Q: What does optB88-vdW//rev-vdW-DF2 give for SiH3N(CH3)2 adsorbed on Si-terminated IrSi(011) (axes b < a < c) precovered with 3.8 N(CH3)2 per nm² (1.57 nm² cell) (remark: the same calculation in rev-vdW-DF2 missed its lab check on clean surfaces; the layer rearranges into a higher form than its reference, and a lower one may exist; it may split as it lands; a pose with a barely broken bond is lower; an adsorbed state may be short-lived)?
A: The ΔE_ads relative to the clean surface (positive = weaker adsorption) is 0.87 eV.